First-principles data

We ran GGA-PBEsol on the (110) surface of NbCo2Al3 (P4/mmm) (8.0 Å film) and found that its average DOS within approximately ±0.2 eV of the Fermi level is 0.826 states/eV per atom.
We ran r²SCAN on a Ta2Nb(100) slab (No. 139) (8.2 Å thin film) and found that its average DOS within approximately ±0.2 eV of the Fermi level is 0.823 states/eV per atom.
When Ir substituting for Hf in Hf2S (No. 194) (1-in-16 replacement) is calculated with r2SCAN+rVV10 (remark: doubtful: it includes the strain energy of another functional's geometry), the substitution energy E_sub is 0.8 eV.
We ran GGA-PBEsol on W substituting for La in La2Cu2O5 (Pbam) (1 in 8) and found that its average DOS within approximately ±0.4 eV of the Fermi level is 0.207 states/eV per atom.
We ran optPBE-vdW on Lu substituting for Ba in rhombohedral BaBiO3 (R-3) (1 in 6) and found that its average DOS within approximately ±0.4 eV of the Fermi level is 0.115 states/eV per atom.
When a neutral vacancy on the As sublattice in In7P2As2Sb3 (No. 119) (28 atoms/cell) is calculated with rVV10, the theoretical highest occupied to lowest unoccupied eigenvalue gap is 0.000 eV.
When a BaCaSi(100) slab (No. 62) (4.2 Å thin film) is calculated with HSE, the ionization energy is 2.4 eV.
When B substituting for Ge in rutile GeO2 (No. 136) (with 12.5% boron) is calculated with HSE (remark: doubtful: the cell isn't fully relaxed), the theoretical widest gap in the density of states around EF is 2.935 eV, the theoretical highest occupied to lowest unoccupied eigenvalue gap is 0.111 eV, the total spin magnetic moment of the cell is 1 Bohr magnetons and the largest single-site spin moment (m_max) is 0.345 Bohr magnetons. As measured, undoped GeO2 (rutile, P42/mnm) has a band gap of 4.68 eV.
When Zr2Hf4SeS (Amm2) is calculated with r²SCAN, the B0 is 128 GPa.
We ran BEEF-vdW on a Ti2Ru(010) slab (No. 63) (13.2 Å thin film) and found that its average DOS within approximately ±0.2 eV of the Fermi level is 1.145 states/eV per atom.
We ran r2SCAN+rVV10 on a CaCo4Sn6(001) slab (No. 121) (13.9 Å thin film) and found that its theoretical band gap Eg is 0.0 eV.
We ran r²SCAN on a neutral vacancy on the Pt sublattice in TiPtSi (No. 62) (24-atom simulation cell, with respect to the elemental phases) and found that its formation enthalpy is 3.0 eV.
When Sc2SbS (No. 160) is calculated with PET-OMAD-S (machine-learned potential), the formation enthalpy is -1.5 eV atom⁻¹.
We ran r²SCAN on a neutral vacancy on the Sb sublattice (next to 5 Ag, 2 In and 2 Sn) in Ag10In3SnSb2 (No. 6) (32 atoms/cell) and found that its average DOS within approximately ±0.4 eV of the Fermi level is 0.320 states/eV per atom.
When a Ba2Se3(010) slab (No. 36) (17.6 Å thin film) is calculated with HSE (remark: doubtful: it includes the strain energy of another functional's geometry), the surface energy σ is 0.3 J/m².
We ran AK13 on Ru2SbAsS2 (No. 4) and found that its theoretical band gap Eg is 1.1 eV.
When an AgZn4(001) slab (No. 71) (6.8 Å thin film) is calculated with r²SCAN, the electron work function is 4.3 eV.
When a LaTa2Fe3(110) slab (No. 123) (8.6 Å thin film) is calculated with r²SCAN, the magnetization M is 0.6 Bohr magnetons per atom.
We ran HSE on AlBiS2 (R-3m) and found that its average DOS within approximately ±0.2 eV of the Fermi level is 0.101 states/eV per atom.
When the (0001) surface of Mg2Sc2Ag3 (R-3m) (14.2 Å film) is calculated with HSE, the average DOS within approximately ±0.2 eV of the Fermi level is 0.554 states/eV per atom.
When a neutral Sn-on-Se antisite (next to 6 Pb) in Pb2Cd2SnSe5 (No. 12) (30-atom simulation cell, with respect to the elemental phases) is calculated with r2SCAN+rVV10, the formation enthalpy is 3.0 eV.
We ran vdW-DF on a sheet of ZrSSe (P2/m) (4 layers) and found that its hole conductivity effective mass (directional harmonic mean) is 0.202 m₀.
We ran GGA-PBEsol on Hf substituting for Y in a sheet of YI3 (1-in-8 replacement) and found that its electron affinity (EA) is 3.9 eV.
We ran N12 on a neutral vacancy on the Pt sublattice in Ba4PtPdBr2 (No. 10) (32-atom simulation cell, with respect to the elemental phases) (remark: doubtful: it includes the strain energy of another functional's geometry) and found that its formation enthalpy is 1.4 eV.